Compound & Symmetry & Case & Functional & Result \\
\hline
VLiO$_3$ & Pca2$_1$ & metal: Al, role: cathode & r2SCAN+U & average potential for aluminum uptake down to 1.5 V 1.93 V; specific capacity Q for Al at potentials ≥ 1.5 V 353 mAh/g; ΔV/V$_0$ after Al uptake to a lower cutoff of 1.5 V -7 % \\
Be$_2$Y & P6/mmm & - & r2SCAN+rVV10 & calculated electronic band gap 0.00 eV \\